{"compound": "Al(Me-amd)(CH3) adsorbed on Ru(10-11)", "system": "Me-amd: N,N'-dimethylacetamidinate", "method": "rev-vdW-DF2", "net adsorbate charge (Bader partitioning of the electron density) [e]": 0.39, "ΔΦ_ads at an area of 0.93 nm² per adsorbate [eV]": -1.12, "highest unscaled harmonic adsorbate frequency ω_max [1/cm]": 3029}
{"compound": "CH on Mo(110)", "method": "rev-vdW-DF2", "net adsorbate charge (Bader partitioning of the electron density) [e]": -0.98, "ΔΦ_ads at an area of 1.12 nm² per adsorbate [eV]": -0.09, "highest unscaled harmonic adsorbate frequency ω_max [1/cm]": 2947}